LaCoC (P2_1/c, #14); r2SCAN; magnetic moment 0.00 μB per atom
HfTiAu (P4/nmm, #129); r2SCAN; magnetic moment 0.00 μB per atom
Y3AuC (Pnma, #62); r2SCAN; magnetic moment 0.18 μB per atom
Hf2MnNi9 (P4/mmm, #123); r2SCAN; magnetic moment 0.47 μB per atom
Cs4CoO4 (I-42m, #121); r2SCAN+U+rVV10; magnetic moment 0.00 μB per atom
Fe2Pt5Ga (Pbam, #55); r2SCAN; magnetic moment 0.00 μB per atom
CsNpI6 (R-3m); r2SCAN+rVV10; magnetic moment 0.28 μB per atom
V2W (P-3m1, #164); r2SCAN; magnetic moment 0.12 μB per atom
Li4PdIrO6 (C2, #5); r2SCAN; magnetic moment 0.08 μB per atom
Na2PaNp2Se6 (C2/m, #12); r2SCAN+rVV10; magnetic moment 0.00 μB per atom
FrVCl3 (P6_3/mmc, #194); r2SCAN+U+rVV10; magnetic moment 0.00 μB per atom
CrC3N3H6S6 (R-3, #148); r2SCAN+rVV10; magnetic moment 0.16 μB per atom
La8CoAg2 (C2/m, #12); r2SCAN; magnetic moment 0.00 μB per atom
Ta4W3Fe (Pmmm, #47); r2SCAN; magnetic moment 0.00 μB per atom
HgNi2F6 (P-31m); r2SCAN+U; magnetic moment 0.00 μB per atom
BaSr2Cr2O8 (C2); r2SCAN+U; magnetic moment 0.15 μB per atom